Calculations on a neutral Cd-on-Zn antisite in Cd5ZnSe2Te4 (P3m1) (48-atom cell, from the pure elements) with r²SCAN+rVV10 yield a formation energy E_f of -0.03 eV.

With r2SCAN, we obtain for a neutral vacancy on the nickel sublattice (VNi) (site 2 of 4) in tetragonal TiNi9Si2 (No. 123) (48-atom host supercell, chemical potentials taken from the elemental phases) a formation energy E_f of 1.59 eV.